Simulation summary

Within LDA, VLiSe2 in R3m, rhombohedral (+1.5% biaxial strain in the (0001) plane) is found to have an effective mass of electrons of 1.05 m₀.
Ba2MnTeO6 in P4/mmm (P4/mmm order with 67% unlike pairs) was studied in PBEsol+DMFT, where its long-time d-shell moment in the paramagnet (maximum over sites) equals 4.669 μ_B and its maximum equal-time d-shell moment equals 4.707 μ_B.
Within SCAN, Pd3Si in Pm-3m is found to have a computed band-gap energy of 0.00 eV.
CoPd2Hf in P4/mmm, tetragonal was studied in GGA-PBEsol, where its computed band-gap energy equals 0.00 eV.
Within MACE-MPA-0 (machine-learned potential), Ru2CoSi in F-43m (remark: without LO-TO splitting) is found to have a highest optical phonon frequency at Γ of 219 cm⁻¹.
ZnLuCsF6 in P312, trigonal was studied in DD-r²SCANH, where its computed direct band gap equals 11.30 eV.
IrFe3N in Pm-3m, cubic was studied in AM05, where its DOS near E_F (about ±0.2 eV) equals 1.109 states/eV per atom, its DOS spin polarization near E_F equals -9.36 % and its maximum atom-resolved spin moment equals 1.891 μ_B.
Within r²SCAN, Y2MnZrS6 in R3 (spins parallel) is found to have a maximum atom-resolved spin moment of 4.308 μ_B.
GaZnTi in P63/mmc, hexagonal was studied in GGA-PBEsol (remark: without LO-TO splitting), where its highest optical phonon frequency at Γ equals 267 cm⁻¹.
SnGe2Si3N8 in Cc, monoclinic was studied in GGA-PBEsol, where its lowest ω_opt(Γ) (< 0 if imaginary) equals 98.93 cm⁻¹, its mean clamped-ion dielectric constant equals 4.898 and its orientationally averaged refractive index in the long-wavelength limit equals 2.213.
C22F14 in P21/c, monoclinic (-1% biaxial strain in the (010) plane) was studied in r²SCAN+D3(BJ), where its direction-averaged hole mass m_h (harmonic mean) equals 2.157 m₀.
PbGe3 in I-42d was studied in r²SCAN, where its DOS near E_F (about ±0.2 eV) equals 0.056 states/eV per atom.
Within PET-MAD-S 1.6 (machine-learned potential), AlGa3PSb3 in Pmm2, orthorhombic is found to have a Debye temperature from elastic wave velocities of 292.2 K.
Pd3GeSe5 in R3, rhombohedral was studied in LDA, where its computed band-gap energy equals 0.00 eV.
Np in P4/nmm (+2% biaxial strain in the (001) plane) was studied in v2-sregTM, where its computed band-gap energy equals 0.00 eV. Experiment gives unstrained Np (β, P4/nmm) a band gap of 0 eV (metallic, no gap).
Hg2Sn2S3Te in R3m, rhombohedral was studied in PET-MAD-S 1.6 (machine-learned potential), where its E_f equals -0.18 eV per atom.
Within r²SCAN+D3(BJ)-ATM, Ti3HfO8 in Immm, orthorhombic (+1.6% uniaxial strain along [100], other dimensions held) is found to have a direction-averaged hole mass m_h (harmonic mean) of 2.080 m₀, an E_strain of 4.321 meV per atom and a uniaxial stress (+ tensile, − compressive) of 7.822 GPa.
VS2H in R3m, rhombohedral (+3% uniaxial strain along [1-100], other dimensions held) was studied in rVV10 (remark: doubtful), where its effective mass of electrons equals 1.76 m₀.
Within MACE-MPA-0 (machine-learned potential), TiMoNiSi3 in Amm2 is found to have a VRH shear modulus G of 42.33 GPa, a Young's modulus E in the Hill approximation of 112.0 GPa, a ν (Hill average) of 0.323, a polycrystalline longitudinal sound velocity of 5.254 km/s, a S-wave velocity of the polycrystalline material of 2.684 km/s and a Debye temperature from elastic wave velocities of 375.9 K.
Within MACE-MPA-0 (machine-learned potential), SnCd2S3 in C2/c, monoclinic is found to have an E_f of -0.47 eV per atom.
InLi2AsI6 in R-3, rhombohedral was studied in GGA-PBEsol, where its E_f equals -0.84 eV per atom.
Ni2CuAl5 in Imm2 was studied in AM05, where its DOS near E_F (about ±0.2 eV) equals 0.398 states/eV per atom.
HgPd2Ag in Fm-3m was studied in RPA@r²SCAN, where its E_f equals -0.21 eV per atom.
Within r²SCAN, GaAlFe2Mn4 in Pmmm, orthorhombic is found to have a computed band-gap energy of 0.00 eV.
Within HSE06+D3, Al6Te2Se3S in P3m1, trigonal (-1% biaxial strain in the (0001) plane) is found to have a cell parameter a of 3.779 angstrom, a unit-cell edge length c of 25.54 angstrom, a crystal density of 3.606 g/cm3, an average distance from each atom to its closest neighbor of 2.482 angstrom, a shortest bond length from Te to its first coordination sphere of 2.592 angstrom and a distance from tellurium to the furthest atom in its first coordination sphere of 2.593 angstrom.
ScNi4Li in F-43m (on the lattice of ScNi4Cu) was studied in GGA-PBEsol, where its DOS near E_F (about ±0.2 eV) equals 0.875 states/eV per atom.
TiHfS3Se in Cm, monoclinic was studied in evGW@r²SCAN, where its computed direct band gap equals 1.439 eV.
Al4AgCo3 in P4/mmm, tetragonal was studied in GGA-PBEsol, where its DOS near E_F (about ±0.2 eV) equals 0.495 states/eV per atom.
Within HSE, FeRuSr2O6 in C2/m, monoclinic (+0.5% uniaxial strain along [100]) is found to have a maximum atom-resolved spin moment of 4.146 μ_B, an E_strain of 0.233 meV per atom and a uniaxial stress (+ tensile, − compressive) of 1.244 GPa.
Within SCAN+rVV10, NbTaS4 in P-3m1, trigonal (+1% biaxial strain in the (0001) plane) is found to have a DOS near E_F (about ±0.4 eV) of 0.666 states/eV per atom.
Within EV93, Ba2UZnO6 in Fm-3m (+4.5% biaxial strain in the (001) plane, other dimensions held) is found to have a computed band-gap energy of 1.75 eV.
Within r²SCAN+D3(BJ), SbTeBr in P3m1, trigonal (on the lattice of SbSeBr) is found to have an onset of the high-absorption region (α ≥ 10/μm) of 1.644 eV, an optical reflectivity at a wavelength of 589 nm of 44.89 %, a refractive index at 589 nm of 4.757, an extinction coefficient at 589 nm of 1.177, a refractive index at 193 nm of 0.756 and an extinction coefficient at 193 nm of 1.693.